crystal; space group; case; theory; remark; result
monoclinic silver phosphide Ag3P11; Cm; biaxially strained by -4.5% in the (001) plane; PET-OMat-S (machine-learned potential); -; "energy relative to the unstrained cell 26.73 meV/atom; mean in-plane stress, positive in tension -4.804 GPa"
monoclinic Al5As5InSb; Cm; ε_[010] = +1.6%, uniaxial; r2SCAN meta-GGA; -; "energy relative to the unstrained cell 1.991 meV/atom; uniaxial stress, positive in tension 1.606 GPa"
monoclinic Al3CoCu2LiScTa; Pm; biaxially strained by -1.6% in the (001) plane; PET-MAD-S 1.6 (machine-learned potential); -; "energy relative to the unstrained cell 4.253 meV/atom; mean in-plane stress, positive in tension -2.889 GPa"
monoclinic platinum palladium sulfide Pt5PdS12; C2/m; ε_[100] = +1.6%, uniaxial; PET-MAD-S 1.6+D3(BJ) (machine-learned potential); -; "energy relative to the unstrained cell 1.869 meV/atom; uniaxial stress, positive in tension 2.016 GPa"
rhombohedral Hf2V3Rh intermetallic; R-3m; biaxially strained by -1% in the (0001) plane; PET-OMAD-S (machine-learned potential); -; "energy relative to the unstrained cell 2.312 meV/atom; mean in-plane stress, positive in tension -2.373 GPa"
gahnite (Al2O4Zn); -; biaxially strained by +2.4% in the (111) plane; rigid-ion Morse (force field); -; "energy relative to the unstrained cell 14.09 meV/atom; mean in-plane stress, positive in tension 9.789 GPa"
orthorhombic nickel iron oxide NiFe3O6; Cmmm; ε = -4.5% along [001], all other strain components zero; PET-OMat-S (machine-learned potential); -; "energy relative to the unstrained cell 19.89 meV/atom; uniaxial stress, positive in tension -13.58 GPa"
trigonal CoPt2Cu2 intermetallic; P-3m1; ε_[0001] = -1.2%, uniaxial; EAM (force field); -; "energy relative to the unstrained cell 1.065 meV/atom; uniaxial stress, positive in tension -2.279 GPa"
GaBN2; P-4m2; +2% uniaxial strain along [110], other dimensions held; DFT (PBEsol); -; "energy relative to the unstrained cell 4.074 meV/atom; uniaxial stress, positive in tension 8.085 GPa"
Ru; Fm-3m; +1% biaxial strain in the (111) plane, other dimensions held; GFN1-xTB (tight binding); -; "energy relative to the unstrained cell 5.465 meV/atom; mean in-plane stress, positive in tension 5.128 GPa"
Ir7Sn; Fm-3m; +2.4% uniaxial strain along [110]; PET-MAD-S 1.6 (machine-learned potential); -; "energy relative to the unstrained cell 10.06 meV/atom; uniaxial stress, positive in tension 8.714 GPa"
monoclinic GeLi4S6Si; Cm; biaxially strained by +1.5% in the (001) plane; vdW-DF-cx; -; "energy relative to the unstrained cell 1.899 meV/atom; mean in-plane stress, positive in tension 0.989 GPa"
tetragonal SSe3Sn5Te; I4mm; ε_[001] = +2%, uniaxial; SOGGA11; -; "energy relative to the unstrained cell 4.893 meV/atom; uniaxial stress, positive in tension 3.070 GPa"
monoclinic As4Ga5InP2; Pm; biaxially strained by -1.2% in the (001) plane; GFN1-xTB (tight binding); -; "energy relative to the unstrained cell 2.811 meV/atom; mean in-plane stress, positive in tension -1.614 GPa"
orthorhombic barium cadmium sulfide Ba2CdS3; Pnma; +1.8% [100]/[001] shear strain; DFT (PBEsol); -; "energy relative to the unstrained cell 0.702 meV/atom; shear stress 0.459 GPa"
rhombohedral rubidium potassium zinc phosphide Rb2K2ZnP2; R-3m; ε = +3.6% along [1-100], all other strain components zero; PET-OMat-S (machine-learned potential); -; "energy relative to the unstrained cell 3.413 meV/atom; uniaxial stress, positive in tension 0.770 GPa"
Ba6Se4S; C2/m; -2% biaxial strain in the (100) plane; PET-OMat-S (machine-learned potential); -; "energy relative to the unstrained cell 5.095 meV/atom; mean in-plane stress, positive in tension -1.046 GPa"
rhombohedral Co3Al2 intermetallic; R-3m; ε = +1.6% along [0001], all other strain components zero; EAM (force field); -; "energy relative to the unstrained cell 1.830 meV/atom; uniaxial stress, positive in tension 2.597 GPa"
tetragonal Al2HgPo4; I-4; (001)-plane biaxial strain: +3%, cell clamped out of plane; GAM; -; "energy relative to the unstrained cell 7.907 meV/atom; mean in-plane stress, positive in tension 1.112 GPa"
Y3Sc3RhPbSi; P-6; -3.6% biaxial strain in the (0001) plane, other dimensions held; vdW-DF3-opt2; -; "energy relative to the unstrained cell 35.41 meV/atom; mean in-plane stress, positive in tension -7.133 GPa"
ZrNbPd12Sb2; I4/mmm; +1.6% uniaxial strain along [100], other dimensions held; PET-OMat-S (machine-learned potential); -; "energy relative to the unstrained cell 2.402 meV/atom; uniaxial stress, positive in tension 2.860 GPa"
B1 PbTe; -; +1.2% [110]/[001] shear strain; DFT-LDA; -; "energy relative to the unstrained cell 0.231 meV/atom; shear stress 0.192 GPa"
rhombohedral Mn3Fe2Co2 intermetallic; R3m; (0001)-plane biaxial strain: +1%, cell clamped out of plane; SevenNet-0 (machine-learned potential); -; "energy relative to the unstrained cell 3.751 meV/atom; mean in-plane stress, positive in tension 5.373 GPa"
Cu2ZnSnS4; I-42m; +0.75% uniaxial strain along [110]; MACE-MPA-0+D3(BJ) (machine-learned potential); -; "energy relative to the unstrained cell 0.262 meV/atom; uniaxial stress, positive in tension 0.571 GPa"
monoclinic cesium indium antimonide Cs2InSb; P2_1/m; ε_[010] = -0.5%, uniaxial; PET-OMAD-S (machine-learned potential); -; "energy relative to the unstrained cell 0.086 meV/atom; uniaxial stress, positive in tension -0.116 GPa"
cubic magnesium zinc scandium selenide MgZnSc4Se8; F-43m; biaxially strained by +0.5% in the (001) plane; MACE-MPA-0 (machine-learned potential); -; "energy relative to the unstrained cell 0.252 meV/atom; mean in-plane stress, positive in tension 0.323 GPa"
kawazulite (Bi2SeTe2); -; ε = +4.5% along [11-20], all other strain components zero; rVV10; -; "energy relative to the unstrained cell 14.16 meV/atom; uniaxial stress, positive in tension 2.824 GPa"
rhombohedral CNVZr; R3m; ε_[0001] = +0.5%, uniaxial; SevenNet-l3i5 (machine-learned potential); -; "energy relative to the unstrained cell 0.303 meV/atom; uniaxial stress, positive in tension 1.833 GPa"
cubic Cs2F6Si; Fm-3m; biaxially strained by -2% in the (111) plane; DFT (PBEsol); -; "energy relative to the unstrained cell 1.423 meV/atom; mean in-plane stress, positive in tension -0.610 GPa"
CsK2AsO4; I-42m; +1% uniaxial strain along [110], other dimensions held; r2SCAN meta-GGA; -; "energy relative to the unstrained cell 0.145 meV/atom; uniaxial stress, positive in tension 0.501 GPa"
tetragonal Sc2Ni9Ga intermetallic; P4/mmm; biaxially strained by -1.2% in the (001) plane; r2SCAN meta-GGA; doubtful; "energy relative to the unstrained cell 2.290 meV/atom; mean in-plane stress, positive in tension -2.522 GPa"
orthorhombic Nb3Ru intermetallic; Cmcm; biaxially strained by +3% in the (001) plane; PET-OMAD-S (machine-learned potential); -; "energy relative to the unstrained cell 22.16 meV/atom; mean in-plane stress, positive in tension 7.075 GPa"